## SiMe2Cl2 adsorbed on bare Cu(111), undissociated, 1.14 molecules/nm²
r2SCAN+rVV10 results
remark: at best metastable, as a reacted form is lower in r2SCAN+rVV10
Q<sub>Bader</sub>(adsorbate), net: -0.02 e
work function change upon adsorption: -1.28 eV

## SiH2(NHtBu)2 adsorbed on hydroxylated hexagonal La2O3(0001), with 10.0 OH per nm², undissociated, 0.83 molecules/nm²
r2SCAN+rVV10 results
remark: one of several forms of this termination; the surface is metastable, as it has a lower form; a bond of the surface opens
Q<sub>Bader</sub>(adsorbate), net: 0.08 e
change in vacuum level on adsorption: 0.45 eV

## atomic H adsorbed on Mo(110) precovered with 11.4 H per nm², 1.75 nm² cell
rev-vdW-DF2 results
adsorbate net charge from Bader charge analysis: -0.43 e
adsorption-induced work function change: 0.00 eV
highest adsorbate normal-mode frequency (harmonic approximation): 1235 cm-1

## CCCH<sub>2</sub>CH(O)CC adsorbate on W(110)
rev-vdW-DF2 results
adsorbate net charge from Bader charge analysis: -3.17 e
work function shift on adsorption at 1 adsorbate per 1.14 nm²: -0.44 eV
highest adsorbate normal-mode frequency (harmonic approximation): 3000 cm-1

## GaCl<sub>3</sub> adsorbate on the clean (111) surface of rhodium, undissociated, 1.01 molecules/nm²
r2SCAN+rVV10 results
remark: at best metastable, as a reacted form is lower in r2SCAN+rVV10
Q<sub>Bader</sub>(adsorbate), net: -0.32 e
work function change upon adsorption: 0.65 eV

## HF on GaN(10-10) with full OH coverage of the top Ga atoms and full H coverage of the top N atoms (one per atom), undissociated, 1.01 molecules/nm²
r2SCAN+rVV10 results
Q<sub>Bader</sub>(adsorbate), net: -0.09 e
change in vacuum level on adsorption: 0.29 eV

## AsMe3 adsorbed on α-cristobalite SiO2(101) with 4.9 single silanols per nm², undissociated, 0.61 molecules/nm²
r2SCAN+rVV10 results
Q<sub>Bader</sub>(adsorbate), net: 0.09 e
change in vacuum level on adsorption: -0.37 eV

## Pt(MeCp)Me3 adsorbed on bare Ru(0001), coverage 0.99 per nm², intact
r2SCAN+rVV10 results
remark: partly dissociated, with a bond stretched by over 18%; at best metastable, as a reacted form is lower in r2SCAN+rVV10
Q<sub>Bader</sub>(adsorbate), net: -0.72 e
work function change upon adsorption: -1.47 eV

## SiMe3Cl adsorbed on hydroxylated monoclinic HfO2(-111), with 2.3 terminal OH, 2.3 bridging OH and 2.3 H2O per nm², undissociated, 0.76 molecules/nm²
r2SCAN+rVV10 results
Q<sub>Bader</sub>(adsorbate), net: 0.03 e
change in vacuum level on adsorption: -0.61 eV

## Al(N(CH3)2)Cl adsorbed on Al-terminated θ-CuAl2(001)
rev-vdW-DF2 results
adsorbate net charge from Bader charge analysis: -0.01 e
work function shift on adsorption at 1 adsorbate per 1.46 nm²: 0.25 eV
highest adsorbate normal-mode frequency (harmonic approximation): 2994 cm-1

## OH on an initially clean TiO<sub>2</sub>(101) surface, anatase polymorph, undissociated, 0.86 molecules/nm²
r2SCAN+rVV10 results
Q<sub>Bader</sub>(adsorbate), net: -0.16 e
change in vacuum level on adsorption: -0.22 eV
absolute Hirshfeld spin moment of the adsorbate: 0.69 μB

## ZnEt2 adsorbed on bare α-Al2O3(0001), undissociated, 0.73 molecules/nm²
r2SCAN+rVV10 results
remark: at best metastable, as a reacted form is lower in r2SCAN+rVV10
Q<sub>Bader</sub>(adsorbate), net: -0.07 e
change in vacuum level on adsorption: -0.48 eV

## TiI2 adsorbed on Si-terminated C49-TiSi2(021) (axes a < c < b)
rev-vdW-DF2 results
adsorbate net charge from Bader charge analysis: 0.32 e
work function shift on adsorption at 1 adsorbate per 1.36 nm²: 0.11 eV
highest adsorbate normal-mode frequency (harmonic approximation): 266 cm-1

## W(CO)<sub>6</sub>/hydroxylated bixbyite Y<sub>2</sub>O<sub>3</sub>(111), bridging OH density 3.1 nm⁻², undissociated, 0.52 molecules/nm²
r2SCAN+rVV10 results
Q<sub>Bader</sub>(adsorbate), net: -0.37 e
change in vacuum level on adsorption: 1.18 eV

## HCHO adsorbed on Si-terminated CoSi2(111) precovered with 16.1 Si per nm², 1.12 nm² cell
rev-vdW-DF2 results
adsorbate net charge from Bader charge analysis: -1.31 e
adsorption-induced work function change: -0.30 eV
highest adsorbate normal-mode frequency (harmonic approximation): 2981 cm-1

## MoH2(cyclo[CCHCHCHCH])Cp adsorbed on Si-terminated tetragonal MoSi2(112)
rev-vdW-DF2 results
adsorbate net charge from Bader charge analysis: -1.61 e
work function shift on adsorption at 1 adsorbate per 1.65 nm²: -0.58 eV
highest adsorbate normal-mode frequency (harmonic approximation): 3145 cm-1